crystal & symmetry & method & heat of formation [eV/atom] \\
\hline
TaNbCo2B4 & Pmc21 & r2SCAN & -0.61 \\